Relaxed structures from a DFT study of N substituting for O at the (-111) twin boundary in monoclinic HfO2

They can include metastable forms and reference structures, such as a clean host or a free molecule. Learned potentials proposed many of the starting structures, and made any amorphous part.

A periodic cell (Hf120NO239, charge -1), relaxed in r2SCAN:
360
Lattice="10.2331 -6.5272 0 9.9524 6.5272 0 3.0351 1.2752 31.4417" pbc="T T T"
O 1.62 0.691 0.048
O 8.349 0.692 0.048
O 15.077 0.691 0.048
O 9.992 -2.745 0.273
O 6.489 3.782 0.273
O 13.216 3.781 0.274
Hf 9.917 -4.957 0.532
O 6.239 -0.59 0.48
O 12.968 -0.59 0.481
Hf 6.413 1.571 0.531
Hf 13.141 1.571 0.533
O 9.462 5.937 0.48
Hf 8.247 -1.397 0.743
Hf 14.975 -1.397 0.745
Hf 11.47 5.13 0.744
O 6.955 -2.957 1.237
O 13.683 -2.957 1.237
Hf 5.034 -2.086 1.151
Hf 11.763 -2.086 1.152
O 10.177 3.57 1.237
Hf 8.257 4.442 1.154
Hf 3.235 1.527 1.258
Hf 9.964 1.528 1.259
Hf 16.692 1.528 1.259
O 3.446 -0.633 1.592
O 10.175 -0.633 1.592
O 16.903 -0.633 1.594
O 11.483 -4.107 1.839
O 7.978 2.421 1.841
O 14.707 2.42 1.841
O 8.7 -4.916 2.157
O 5.196 1.611 2.155
O 11.924 1.613 2.157
O 7.969 -0.953 2.801
O 14.697 -0.954 2.804
O 11.191 5.573 2.803
O 5.191 -1.786 3.187
O 11.919 -1.786 3.188
O 8.414 4.742 3.19
O 2.997 1.317 3.426
O 9.725 1.316 3.427
O 16.454 1.316 3.429
Hf 3.172 -0.872 3.72
Hf 9.904 -0.872 3.72
Hf 16.63 -0.871 3.723
O 9.747 -2.912 3.837
O 6.243 3.616 3.838
O 12.972 3.615 3.84
Hf 11.695 -3.829 3.992
Hf 8.192 2.698 3.993
Hf 14.92 2.698 3.994
Hf 8.453 -4.474 4.166
Hf 4.949 2.055 4.162
Hf 11.677 2.054 4.166
O 10.4 -5.36 4.325
O 6.896 1.168 4.326
O 13.625 1.169 4.326
Hf 6.711 -0.865 4.416
Hf 13.437 -0.863 4.421
Hf 9.932 5.663 4.421
O 6.94 -3.056 4.726
O 13.668 -3.055 4.724
O 10.164 3.471 4.726
O 4.718 0.028 4.917
O 11.447 0.029 4.92
O 18.174 0.028 4.925
O 8.631 -0.761 5.306
O 15.359 -0.757 5.311
O 11.853 5.77 5.308
O 11.485 -3.38 5.977
O 14.712 3.146 5.981
O 7.983 3.151 5.978
O 8.684 -4.202 6.347
O 5.181 2.326 6.344
O 11.91 2.327 6.348
O 6.46 -1.092 6.56
O 13.187 -1.09 6.564
O 9.682 5.437 6.566
Hf 6.694 -3.286 6.882
Hf 13.424 -3.286 6.874
Hf 9.919 3.24 6.88
O 3.001 1.206 6.983
O 9.731 1.205 6.981
O 16.46 1.206 6.993
Hf 4.95 0.314 7.123
Hf 11.677 0.318 7.139
Hf 18.403 0.317 7.143
Hf 8.434 -0.349 7.319
Hf 15.159 -0.346 7.325
Hf 11.652 6.182 7.322
O 3.649 -1.239 7.432
O 10.382 -1.242 7.437
O 17.109 -1.241 7.443
Hf 10.189 -3.277 7.568
Hf 6.687 3.251 7.566
Hf 13.416 3.254 7.569
O 10.421 -5.468 7.876
O 6.928 1.059 7.867
O 13.656 1.062 7.873
O 8.206 -2.365 8.078
O 14.934 -2.363 8.074
O 11.43 4.164 8.08
O 12.128 -3.182 8.447
O 8.625 3.341 8.453
O 15.353 3.352 8.457
O 4.752 0.731 9.11
O 11.473 0.741 9.123
O 18.197 0.734 9.141
O 1.935 -0.066 9.497
O 8.672 -0.071 9.496
O 15.398 -0.06 9.509
O 9.951 -3.498 9.707
O 6.442 3.024 9.702
O 13.173 3.022 9.706
Hf 6.686 0.83 10.028
Hf 13.413 0.842 10.036
Hf 20.109 0.823 10.04
O 6.493 -1.204 10.115
O 13.217 -1.198 10.084
O 9.708 5.321 10.105
Hf 8.435 -2.086 10.285
Hf 15.164 -2.087 10.272
Hf 11.657 4.44 10.277
Hf 11.921 -2.723 10.446
Hf 8.411 3.775 10.465
Hf 15.146 3.776 10.472
O 13.867 -3.649 10.581
O 10.373 2.882 10.593
O 17.102 2.88 10.591
Hf 3.475 0.837 10.701
Hf 10.184 0.846 10.731
Hf 16.913 0.851 10.76
O 10.394 -1.338 11.006
O 17.123 -1.342 10.997
O 13.618 5.177 10.995
O 11.697 -4.78 11.236
O 8.193 1.746 11.239
O 14.925 1.756 11.267
O 5.398 0.916 11.602
O 12.129 0.911 11.612
O 18.87 0.923 11.66
O 14.92 -1.635 12.248
O 8.211 -1.633 12.27
O 11.422 4.931 12.259
O 12.145 -2.451 12.577
O 8.634 4.056 12.587
O 15.361 4.087 12.605
O 3.216 0.603 12.826
O 9.934 0.612 12.859
O 16.665 0.606 12.875
O 6.414 2.928 13.139
O 9.952 -3.598 13.193
Hf 10.155 -1.557 13.181
Hf 16.887 -1.557 13.158
O 13.16 2.935 13.154
Hf 13.382 4.969 13.169
Hf 11.858 -4.479 13.272
Hf 8.353 2.08 13.401
Hf 15.096 2.089 13.436
Hf 5.142 1.377 13.65
Hf 11.887 1.367 13.644
Hf 18.592 1.373 13.74
Hf 6.968 -1.586 13.884
Hf 13.707 -1.592 13.878
O 7.095 0.531 13.859
O 13.867 0.525 13.883
Hf 10.209 4.912 13.884
O 20.632 0.576 14.008
O 10.247 2.763 14.081
O 16.98 2.781 14.091
O 13.625 -3.816 14.158
O 18.539 -0.772 14.365
O 5.011 -0.735 14.411
O 11.768 -0.725 14.38
O 15.613 -1.398 14.704
O 12.112 5.172 14.749
O 8.88 -1.308 14.752
O 5.313 2.191 15.529
O 12.056 2.179 15.531
O 8.098 2.764 15.459
O 14.815 2.873 15.505
O 18.838 2.302 15.557
O 11.59 -3.237 15.81
O 6.865 -1.898 16.059
O 13.688 -1.932 16.072
N 16.969 0.401 16.083
O 10.091 4.564 16.076
O 10.251 0.344 16.216
O 3.5 0.378 16.215
Hf 10.134 2.408 16.316
Hf 16.847 2.39 16.346
Hf 13.604 -4.062 16.362
Hf 11.747 -1.125 16.533
Hf 18.447 -0.926 16.539
Hf 5.019 -0.999 16.563
Hf 8.43 -0.541 16.737
Hf 15.207 -0.526 16.7
Hf 11.644 5.971 16.716
O 13.196 0.319 16.939
Hf 10.164 -4.086 17.05
O 6.431 0.359 17.029
O 19.929 0.367 16.977
Hf 6.67 2.403 16.974
Hf 13.397 2.36 16.993
O 16.67 -1.985 17.255
O 9.866 -1.927 17.345
O 13.15 4.556 17.265
O 12.073 -5.015 17.567
O 8.58 1.528 17.588
O 15.298 1.556 17.629
O 11.354 2.522 17.944
O 4.623 2.551 17.948
O 18.083 2.542 17.985
O 12.081 -1.695 18.512
O 15.306 4.817 18.502
O 8.567 4.869 18.511
O 14.91 -0.858 18.866
O 8.141 -0.839 18.888
O 11.387 5.658 18.851
O 10.361 -3.912 19.214
O 6.841 2.606 19.169
O 13.559 2.606 19.186
Hf 16.862 -1.744 19.432
Hf 13.349 4.767 19.435
Hf 10.121 -1.729 19.472
O 3.608 0.303 19.489
O 10.326 0.311 19.523
O 17.062 0.31 19.534
Hf 11.873 -5.344 19.687
Hf 8.351 1.196 19.692
Hf 15.091 1.189 19.695
Hf 4.872 1.872 19.874
Hf 11.595 1.874 19.877
Hf 18.325 1.874 19.893
O 13.145 -3.796 20.096
Hf 6.625 -1.757 20.112
Hf 13.369 -1.754 20.102
O 9.637 2.739 20.098
O 16.364 2.736 20.134
Hf 9.843 4.774 20.098
O 6.387 0.432 20.43
O 13.125 0.423 20.421
O 19.855 0.425 20.423
O 8.607 -2.63 20.677
O 15.34 -2.644 20.665
O 11.83 3.891 20.664
O 11.426 -1.806 21.03
O 18.137 -1.82 21.022
O 14.63 4.722 21.019
O 8.57 0.702 21.691
O 15.3 0.696 21.7
O 11.802 7.225 21.684
O 4.641 1.558 22.062
O 11.372 1.557 22.064
O 18.105 1.558 22.076
O 6.856 -1.543 22.279
O 13.596 -1.545 22.276
O 10.083 4.984 22.274
Hf 6.623 0.644 22.575
Hf 13.355 0.642 22.573
Hf 20.084 0.642 22.573
O 10.326 -3.842 22.666
O 6.82 2.684 22.667
O 13.548 2.685 22.661
Hf 8.367 -2.95 22.845
Hf 15.098 -2.951 22.838
Hf 11.59 3.577 22.836
Hf 11.623 -2.298 23.007
Hf 8.115 4.231 23.004
Hf 14.841 4.23 23.003
O 9.666 -1.407 23.198
O 16.395 -1.409 23.201
O 12.888 5.119 23.197
Hf 3.132 0.635 23.27
Hf 9.859 0.636 23.27
Hf 16.587 0.635 23.274
O 13.128 -3.704 23.58
O 9.623 2.824 23.579
O 16.351 2.825 23.582
O 5.114 -0.281 23.794
O 11.846 -0.283 23.795
O 18.575 -0.284 23.795
O 7.911 0.578 24.169
O 14.637 0.582 24.173
O 21.369 0.578 24.166
O 15.299 -3.432 24.835
O 11.795 3.095 24.833
O 18.523 3.097 24.838
O 11.382 -2.61 25.196
O 7.878 3.917 25.195
O 14.604 3.918 25.194
O 3.366 0.853 25.428
O 10.096 0.853 25.426
O 16.824 0.853 25.43
Hf 13.361 -3.492 25.742
Hf 9.856 3.035 25.741
Hf 16.583 3.035 25.743
O 6.846 -1.454 25.762
O 13.575 -1.455 25.763
O 10.071 5.072 25.762
Hf 11.614 -0.589 25.96
Hf 18.343 -0.59 25.959
Hf 14.838 5.938 25.96
Hf 8.124 0.094 26.151
Hf 14.852 0.094 26.152
Hf 11.348 6.622 26.15
O 6.154 0.971 26.343
O 12.882 0.971 26.345
O 19.612 0.971 26.341
Hf 9.864 -3.508 26.401
Hf 6.359 3.019 26.399
Hf 13.087 3.019 26.398
O 9.639 -1.32 26.674
O 16.367 -1.321 26.674
O 12.863 5.207 26.674
O 11.838 -4.405 26.978
O 8.333 2.121 26.977
O 15.061 2.123 26.977
O 14.631 -3.556 27.356
O 11.126 2.971 27.354
O 17.855 2.971 27.357
O 11.859 -1.258 27.9
O 18.588 -1.257 27.9
O 15.083 5.269 27.9
O 7.909 -0.226 28.296
O 14.638 -0.226 28.296
O 11.133 6.301 28.295
O 10.104 -3.301 28.535
O 6.599 3.226 28.534
O 13.327 3.226 28.534
Hf 9.822 -1.116 28.834
Hf 16.551 -1.117 28.834
Hf 13.046 5.41 28.834
O 3.299 0.951 28.925
O 10.027 0.951 28.925
O 16.755 0.951 28.925
Hf 8.036 1.812 29.117
Hf 14.764 1.813 29.117
Hf 21.494 1.812 29.117
Hf 4.735 2.406 29.33
Hf 11.463 2.406 29.329
Hf 18.192 2.406 29.33
Hf 13.086 -1.161 29.496
Hf 9.582 5.366 29.496
Hf 16.31 5.366 29.497
O 6.205 0.912 29.647
O 12.933 0.913 29.647
O 19.662 0.912 29.647
O 13.01 -3.32 29.783
O 9.505 3.207 29.783
O 16.234 3.207 29.784
O 8.383 -1.971 30.087
O 15.112 -1.972 30.087
O 11.606 4.554 30.084
O 11.138 -0.959 30.323
O 17.866 -0.959 30.324
O 14.361 5.567 30.323
O 7.54 2.593 31.13
O 14.269 2.593 31.131
O 20.997 2.593 31.131

A periodic cell (Hf120NO239, charge -1), relaxed in r2SCAN:
360
Lattice="10.2331 -6.5272 0 9.9524 6.5272 0 3.0351 1.2752 31.4417" pbc="T T T"
O 1.6 0.65 0.025
O 8.328 0.649 0.025
O 15.056 0.649 0.025
O 9.974 -2.787 0.248
O 6.469 3.74 0.248
O 13.197 3.74 0.248
Hf 9.897 -4.998 0.506
O 6.217 -0.632 0.452
O 12.945 -0.632 0.451
Hf 6.392 1.529 0.507
Hf 13.12 1.529 0.507
O 9.441 5.895 0.451
Hf 8.226 -1.438 0.718
Hf 14.954 -1.438 0.717
Hf 11.451 5.09 0.717
Hf 5.013 -2.125 1.128
Hf 11.741 -2.125 1.129
Hf 8.237 4.402 1.127
O 6.934 -2.996 1.217
O 13.662 -2.996 1.216
Hf 3.214 1.489 1.233
Hf 9.943 1.488 1.233
Hf 16.671 1.488 1.232
O 10.158 3.531 1.216
O 3.425 -0.672 1.567
O 10.153 -0.673 1.568
O 16.881 -0.673 1.567
O 11.462 -4.145 1.816
O 7.957 2.381 1.816
O 14.685 2.382 1.815
O 8.68 -4.958 2.131
O 5.175 1.571 2.133
O 11.903 1.569 2.132
O 7.945 -0.986 2.777
O 14.673 -0.987 2.776
O 11.169 5.541 2.775
O 5.168 -1.821 3.163
O 11.896 -1.821 3.164
O 8.392 4.705 3.162
O 2.974 1.281 3.402
O 9.703 1.281 3.403
O 16.431 1.281 3.401
Hf 3.152 -0.907 3.694
Hf 9.879 -0.907 3.696
Hf 16.608 -0.907 3.693
O 9.724 -2.947 3.809
O 6.22 3.58 3.81
O 12.947 3.58 3.807
Hf 11.674 -3.865 3.967
Hf 8.169 2.663 3.967
Hf 14.897 2.662 3.965
Hf 8.43 -4.506 4.136
Hf 4.925 2.021 4.139
Hf 11.653 2.02 4.138
O 10.378 -5.393 4.306
O 6.873 1.135 4.305
O 13.601 1.134 4.305
Hf 6.685 -0.897 4.393
Hf 13.414 -0.898 4.392
Hf 9.911 5.629 4.389
O 6.916 -3.089 4.698
O 13.645 -3.089 4.7
O 10.139 3.437 4.7
O 4.694 -0.005 4.893
O 11.422 -0.005 4.897
O 18.151 -0.005 4.892
O 8.607 -0.794 5.284
O 15.335 -0.794 5.281
O 11.832 5.73 5.281
O 14.684 3.121 5.949
O 11.463 -3.404 5.952
O 7.958 3.12 5.953
O 8.661 -4.231 6.317
O 5.156 2.298 6.321
O 11.883 2.296 6.32
O 6.435 -1.119 6.537
O 13.163 -1.121 6.537
O 9.659 5.406 6.535
Hf 6.671 -3.315 6.848
Hf 13.399 -3.316 6.854
O 2.975 1.176 6.949
Hf 9.893 3.212 6.854
O 9.705 1.176 6.962
O 16.433 1.177 6.954
Hf 4.923 0.289 7.108
Hf 11.65 0.286 7.108
Hf 18.384 0.286 7.099
Hf 8.406 -0.377 7.296
Hf 15.135 -0.376 7.291
Hf 11.63 6.151 7.292
O 3.627 -1.268 7.412
O 10.356 -1.269 7.414
O 17.083 -1.267 7.407
Hf 10.166 -3.304 7.54
Hf 6.661 3.227 7.541
Hf 13.388 3.225 7.538
O 10.407 -5.494 7.843
O 6.901 1.034 7.846
O 13.625 1.032 7.843
O 8.18 -2.394 8.049
O 14.909 -2.39 8.053
O 11.404 4.134 8.051
O 12.104 -3.212 8.429
O 8.599 3.324 8.43
O 15.326 3.321 8.421
O 4.712 0.718 9.09
O 11.448 0.707 9.103
O 18.182 0.705 9.086
O 1.914 -0.096 9.469
O 8.647 -0.096 9.475
O 15.37 -0.091 9.47
O 9.921 -3.525 9.676
O 6.417 3.002 9.677
O 13.151 3.002 9.679
Hf 6.653 0.817 10.002
Hf 13.37 0.799 9.996
Hf 20.115 0.808 10.006
O 6.464 -1.221 10.069
O 13.189 -1.229 10.076
O 9.69 5.299 10.094
Hf 8.41 -2.114 10.251
Hf 15.137 -2.11 10.255
Hf 11.633 4.415 10.257
Hf 11.89 -2.774 10.439
Hf 8.391 3.75 10.442
Hf 15.117 3.781 10.421
O 13.85 -3.664 10.57
O 10.35 2.851 10.56
O 17.061 2.855 10.552
Hf 3.425 0.826 10.7
Hf 10.158 0.821 10.712
Hf 16.91 0.815 10.682
O 10.369 -1.367 10.978
O 17.1 -1.374 10.978
O 13.588 5.165 10.982
O 11.672 -4.796 11.211
O 8.171 1.727 11.212
O 14.897 1.724 11.214
O 5.362 0.9 11.57
O 12.123 0.896 11.609
O 18.825 0.911 11.576
O 8.176 -1.685 12.238
O 14.899 -1.618 12.236
O 11.406 4.854 12.244
O 12.109 -2.475 12.575
O 8.613 4.046 12.579
O 15.341 4.058 12.551
O 3.177 0.584 12.835
O 9.92 0.58 12.833
O 16.65 0.578 12.81
O 9.9 -3.614 13.138
Hf 10.131 -1.577 13.143
O 6.406 2.914 13.125
Hf 16.863 -1.582 13.151
O 13.156 2.911 13.171
Hf 13.345 4.957 13.161
Hf 15.071 2.032 13.253
Hf 11.835 -4.467 13.387
Hf 8.341 2.05 13.389
Hf 5.133 1.344 13.605
Hf 18.581 1.348 13.641
Hf 11.866 1.356 13.649
O 7.088 0.483 13.776
O 20.527 0.495 13.782
Hf 6.947 -1.612 13.856
Hf 13.68 -1.632 13.857
Hf 10.165 4.914 13.856
O 13.74 -3.782 14.047
O 13.874 0.546 13.95
O 10.243 2.725 14.062
O 16.829 2.699 14.125
O 5.006 -0.758 14.365
O 11.758 -0.77 14.389
O 18.452 -0.776 14.39
O 15.577 -1.392 14.725
O 8.865 -1.331 14.705
O 12.056 5.178 14.733
O 11.601 -3.826 15.433
O 8.085 2.651 15.433
O 5.318 2.122 15.504
O 12.055 2.155 15.543
O 18.741 2.203 15.498
O 14.783 3.233 15.763
O 6.931 -1.958 16.047
O 10.041 4.506 16.045
O 13.561 -2 16.058
O 3.494 0.295 16.207
O 10.233 0.339 16.164
O 16.923 0.356 16.164
Hf 13.629 -4.174 16.3
Hf 10.107 2.386 16.306
Hf 16.815 2.428 16.341
Hf 4.969 -1.173 16.511
Hf 11.755 -1.011 16.564
Hf 18.518 -0.968 16.579
Hf 8.421 -0.584 16.71
Hf 15.161 -0.606 16.699
Hf 11.592 5.969 16.741
O 6.438 0.268 16.94
Hf 10.169 -4.207 16.963
O 13.17 0.311 17.002
Hf 6.655 2.309 16.966
Hf 13.369 2.395 17.025
N 19.915 0.326 17.052
O 9.931 -1.974 17.247
O 16.632 -2.021 17.241
O 13.071 4.526 17.321
O 15.269 1.467 17.542
O 12.141 -4.979 17.608
O 8.573 1.478 17.585
O 4.625 2.476 17.922
O 11.318 2.493 17.949
O 18.044 2.558 17.933
O 12.076 -1.747 18.486
O 8.558 4.713 18.492
O 15.287 4.769 18.483
O 8.148 -0.915 18.842
O 14.878 -0.924 18.836
O 11.375 5.626 18.888
O 10.328 -3.956 19.162
O 6.826 2.536 19.158
O 13.556 2.55 19.181
Hf 10.11 -1.81 19.416
Hf 16.844 -1.823 19.407
O 17.054 0.245 19.435
Hf 13.327 4.74 19.445
O 10.322 0.249 19.478
O 3.592 0.252 19.506
Hf 11.836 -5.381 19.661
Hf 8.348 1.133 19.676
Hf 15.078 1.124 19.661
Hf 18.316 1.811 19.831
Hf 4.853 1.811 19.854
Hf 11.579 1.812 19.869
O 13.134 -3.847 20.099
Hf 6.616 -1.821 20.08
Hf 13.348 -1.818 20.087
O 9.622 2.67 20.118
O 16.35 2.665 20.08
Hf 9.833 4.713 20.087
O 6.381 0.362 20.402
O 13.11 0.365 20.399
O 19.83 0.373 20.405
O 8.589 -2.696 20.642
O 15.328 -2.697 20.643
O 11.815 3.829 20.654
O 11.398 -1.866 20.997
O 7.886 4.671 20.999
O 14.633 4.655 21.006
O 8.561 0.63 21.671
O 15.293 0.632 21.656
O 11.779 7.176 21.668
O 4.633 1.498 22.045
O 11.36 1.496 22.046
O 18.083 1.5 22.03
O 6.849 -1.604 22.255
O 13.577 -1.602 22.253
O 10.066 4.926 22.257
Hf 6.61 0.581 22.55
Hf 13.341 0.583 22.548
Hf 20.065 0.588 22.546
O 10.308 -3.898 22.641
O 6.809 2.625 22.638
O 13.535 2.625 22.644
Hf 15.083 -3.011 22.814
Hf 11.575 3.519 22.818
Hf 18.305 3.517 22.81
Hf 11.604 -2.354 22.978
Hf 8.099 4.173 22.979
Hf 14.83 4.171 22.984
O 9.652 -1.467 23.176
O 16.379 -1.467 23.176
Hf 3.112 0.579 23.243
Hf 9.844 0.576 23.25
Hf 16.576 0.577 23.242
O 12.874 5.062 23.171
O 13.112 -3.759 23.556
O 9.607 2.766 23.557
O 16.336 2.763 23.555
O 5.102 -0.342 23.772
O 11.832 -0.34 23.77
O 18.555 -0.335 23.77
O 7.895 0.522 24.147
O 14.627 0.519 24.14
O 21.351 0.522 24.145
O 15.284 -3.486 24.811
O 11.778 3.044 24.814
O 18.506 3.041 24.81
O 11.366 -2.664 25.171
O 7.861 3.864 25.17
O 14.59 3.862 25.173
O 3.351 0.799 25.403
O 10.08 0.798 25.405
O 16.807 0.799 25.403
Hf 13.344 -3.547 25.715
O 6.83 -1.509 25.742
O 13.559 -1.509 25.741
Hf 9.839 2.981 25.717
Hf 16.569 2.98 25.717
O 10.053 5.019 25.741
Hf 11.599 -0.643 25.935
Hf 18.326 -0.642 25.934
Hf 14.821 5.885 25.935
Hf 8.106 0.041 26.128
Hf 14.836 0.042 26.125
Hf 11.33 6.569 26.125
O 6.138 0.918 26.319
O 12.868 0.918 26.315
O 19.594 0.918 26.318
Hf 9.847 -3.561 26.374
Hf 6.343 2.966 26.375
Hf 13.071 2.966 26.377
O 16.35 -1.373 26.65
O 9.622 -1.374 26.651
O 12.845 5.155 26.65
O 11.821 -4.457 26.954
O 8.316 2.07 26.954
O 15.045 2.069 26.954
O 14.615 -3.609 27.331
O 11.109 2.918 27.332
O 17.838 2.918 27.331
O 11.841 -1.305 27.878
O 18.569 -1.305 27.877
O 15.064 5.222 27.878
O 7.891 -0.275 28.273
O 14.62 -0.275 28.271
O 11.115 6.252 28.272
O 10.086 -3.35 28.509
O 6.582 3.177 28.51
O 13.31 3.177 28.511
Hf 9.804 -1.166 28.81
Hf 16.532 -1.165 28.809
Hf 13.028 5.362 28.809
O 3.28 0.903 28.902
O 10.009 0.903 28.903
O 16.737 0.903 28.903
Hf 8.019 1.764 29.093
Hf 14.748 1.764 29.093
Hf 21.476 1.764 29.092
Hf 4.717 2.358 29.304
Hf 11.446 2.358 29.306
Hf 18.174 2.358 29.305
Hf 13.069 -1.208 29.472
Hf 9.564 5.319 29.472
Hf 16.292 5.319 29.472
O 6.188 0.865 29.627
O 12.917 0.865 29.626
O 19.645 0.865 29.627
O 12.992 -3.367 29.759
O 9.487 3.16 29.76
O 16.216 3.16 29.759
O 8.365 -2.022 30.062
O 15.093 -2.022 30.061
O 11.589 4.506 30.063
O 11.119 -1.006 30.3
O 17.846 -1.006 30.3
O 14.342 5.521 30.3
O 7.52 2.553 31.107
O 14.248 2.553 31.107
O 20.977 2.554 31.107
